DFT results

When tetragonal AlTi [P4/nmm] is calculated with DFT (r2SCAN), the mean atomic volume is 16.3 Å3/atom.

When rhombohedral CrLaO3 is calculated with PW91, the highest spin moment of any atom is 2.503 Bohr magnetons. When CrLaO3 (perovskite, Pnma) is measured, the ordered moment is 2.8 μB (for Cr).

We ran MACE-MPA-0 (machine-learned potential) on tetragonal Al2Co [I4/mmm] and found that its lowest optical phonon frequency at Γ (imaginary shown as negative) is 212.0 cm^-1.

When C14 Laves phase Fe2Ti (-2.4% biaxial strain in the (0001) plane) is calculated with WC, the magnetic moment per atom is 0.25 μ_B/atom.

We ran PET-OMat-S (machine-learned potential) on In4SeS3 [Pm] (remark: doubtful: it relaxed to a cell whose proportions differ from the given one's by over 8%) and found that its K_0 is 19 GPa.

When rhombohedral BiP [R3m] is calculated with DFT (PBE) (remark: doubtful: the gap is so narrow that the bands may be crossed or inverted), the computed min. direct gap is 0.364 eV.

When Sr2HfMnO6 [P4/mmm] is calculated with PW91 (remark: not the ground state; doubtful: it includes the strain energy of another functional's geometry), the enthalpy of formation is -2.94 eV atom⁻¹.

We ran DFT (PBE) on trigonal CTiW [P3m1] (at 2.5 GPa) and found that its mean atomic volume is 12.5 Å3/atom.